Within r²SCAN, SrYAu2Ge2 in No. 164 is found to have a plasma frequency of 3.40 eV, a rms Fermi velocity of 3.75 ×10⁵ m/s, a resistivity times mean free path of 21.7 ×10⁻¹⁶ Ω m², a lowest plasma frequency of 1.51 eV, a highest plasma frequency of 4.03 eV and a resistivity times mean free path along best axis of 17.0 ×10⁻¹⁶ Ω m².

Within r²SCAN, VCrPd in No. 129 is found to have a plasma frequency of 2.22 eV, a rms Fermi velocity of 2.37 ×10⁵ m/s, a resistivity times mean free path of 29.3 ×10⁻¹⁶ Ω m², a lowest plasma frequency of 1.57 eV, a highest plasma frequency of 2.48 eV and a resistivity times mean free path along best axis of 22.7 ×10⁻¹⁶ Ω m².

Within r²SCAN, Ca3Ir4Si4 in No. 217 is found to have a plasma frequency of 2.21 eV, a rms Fermi velocity of 2.62 ×10⁵ m/s and a resistivity times mean free path of 33.3 ×10⁻¹⁶ Ω m².

Within r²SCAN, Ca2MgAu3 in No. 164 is found to have a plasma frequency of 4.84 eV, a rms Fermi velocity of 6.13 ×10⁵ m/s, a resistivity times mean free path of 14.6 ×10⁻¹⁶ Ω m², a lowest plasma frequency of 4.82 eV, a highest plasma frequency of 4.88 eV and a resistivity times mean free path along best axis of 14.1 ×10⁻¹⁶ Ω m².